Calculated properties

Formula & Symmetry & Case & Theory & Remark & Result \\
\hline
wet-etch step in which aqueous H₂O₂ breaks the Mo-O bond of the MoO₃ cluster model MoO₂(OH)-OMoO₂OH while keeping its own O-O bond & - & 3 additional explicit water molecules, 1 M etchant, pathway in which the metal first binds the incoming group & PBE0-D3(BJ)/SMD//B3LYP-D4 & this method missed its lab check; the metal has fewer neighbors than in many solids, so may react far more easily than its film; the metal may hold too few waters; ωB97M-V's barriers on metals are below measured ones; forms with a further bridge, which can be much lower, were left out & ΔG‡(25 °C, largest rise from reactants or any earlier minimum) 45.8 kJ/mol; log10(k_Eyring/s⁻¹) per bond at 25 °C with 1 mol/L etchant 4.8 \\
(0001) surface of β-Si₃N₄ covered by 6.0 NH₂ and 6.0 NH per nm² & - & reaction N-AlEt2* + NH3 → N-AlEt(NH2)* + C2H6 (co-reactant's ligand exchange; following N-H* + AlEt3 → N-AlEt2* + C2H6; the grafted Al is bonded to one N and two NH2 of the surface), surface supercell of 1.50 nm² & transition-state theory on RPBE//r2SCAN+rVV10 & r2SCAN+rVV10 missed its lab check on barriers; a higher saddle may lie on the way; a lower path may exist & log10 of the rate in s⁻¹ per unoccupied site for gas-phase reactant at 1 Torr crossing the barrier at 100 °C -21.6; log10 of the rate in s⁻¹ per unoccupied site for gas-phase reactant at 1 Torr crossing the barrier at 200 °C -16.6; log10 of the rate in s⁻¹ per unoccupied site for gas-phase reactant at 1 Torr crossing the barrier at 300 °C -13.3; log10 of the rate in s⁻¹ per unoccupied site for gas-phase reactant at 1 Torr crossing the barrier at 400 °C -10.9 \\
amorphous Al₂O₃ surface bearing 7.2 OH groups per nm² & - & H2O adsorbed on a full inhibitor layer of acetic acid (bound by AcOH + OH* → C2H3O2* + H2O; 5.4 per nm²), supercell area of 1.11 nm² & transition-state theory on HSE06-D3(BJ)//r2SCAN+rVV10 & r2SCAN+rVV10 missed its lab check on layers' densities and losses; one patch of a glass that a learned potential made; the slab has a lower form & Arrhenius Ea for molecular desorption at 250 °C 0.82 eV; 150 °C rate constant for desorption as the intact molecule, as log10(k/s⁻¹) 7.6; 250 °C rate constant for desorption as the intact molecule, as log10(k/s⁻¹) 9.5; 350 °C rate constant for desorption as the intact molecule, as log10(k/s⁻¹) 10.7; 450 °C rate constant for desorption as the intact molecule, as log10(k/s⁻¹) 11.6 \\
*TiNF₃ + *H → *TiNF₂ + *HF on the mixed N/Ti-terminated TiN(100) surface & - & - & harmonic transition-state theory on rev-vdW-DF2 & this method missed its lab check on barriers; freeing the products takes more than this barrier; a reactant or product has no intact minimum & 200 °C forward rate constant per site at unit coverages, log10(k/s⁻¹) -3.9; 300 °C forward rate constant per site at unit coverages, log10(k/s⁻¹) -0.9; 400 °C forward rate constant per site at unit coverages, log10(k/s⁻¹) 1.3 \\
IrYGe & Pnma, No. 62 & r²SCAN geometry, b < a < c setting & DFT-r2SCAN & - & ballistic-limit conductance per cross-sectional area, current crossing the (001) plane 0.228 ×10¹⁵ S/m²; ballistic-limit conductance per cross-sectional area, current crossing the (100) plane 0.211 ×10¹⁵ S/m²; ballistic-limit conductance per cross-sectional area, current crossing the (010) plane 0.284 ×10¹⁵ S/m²; ballistic-limit conductance per cross-sectional area, current crossing the (110) plane 0.268 ×10¹⁵ S/m²; ballistic-limit conductance per cross-sectional area, current crossing the (101) plane 0.228 ×10¹⁵ S/m²; ballistic-limit conductance per cross-sectional area, current crossing the (011) plane 0.294 ×10¹⁵ S/m² \\
CoSi & P2₁3, No. 198 & off-center N on the Co site & RPBE & not checked against measurements & ΔEf relative to the most stable N site (Co-rich limit set by E_f = 0 for a native defect) 1.63 eV; ΔEf relative to the most stable N site (Si-rich limit set by E_f = 0 for a native defect) 0.00 eV; defect formation energy relative to the lowest-energy N site, with chemical potentials halfway between their extremes 0.10 eV \\
amorphous indium gallium zinc oxide with an atomic ratio of In:Ga:Zn = 1:1:2 & - & Zn atom (bonded to 5 O; 3.41 Å from the defect) at an O vacancy (charge 0; the missing O was bonded to 2 In and 2 Zn; nearest metals Zn at 1.7 Å, In at 2.2 Å, In at 2.6 Å, Zn at 3.0 Å and Ga at 3.1 Å) & DFT-r2SCAN & not checked against measurements; a learned potential made the glass; with the core hole its sign may differ & initial-state Zn 1s binding energy relative to the average for zinc in the defect-free film 0.32 eV; initial-state Zn 1s core-level binding energy shift relative to the same atom in the defect-free structure -0.02 eV \\
PbCuLa & P6₃/mmc, No. 194 & after r2SCAN structural relaxation & r2SCAN + spin-orbit coupling + Boltzmann transport with a constant mean free path & not checked against measurements & Δρ⊥/ρ0 (orbital, averaged over three axes, Bλ = 100 T·nm) 1.5 %; Δρ⊥/ρ0 (orbital, averaged over three axes, Bλ = 1000 T·nm) 77 %; orbital magnetoresistance with field parallel to current (average of three axes, B times mean free path = 100 T nm) 0.32 %; orbital magnetoresistance with field parallel to current (average of three axes, B times mean free path = 1000 T nm) 9.0 % \\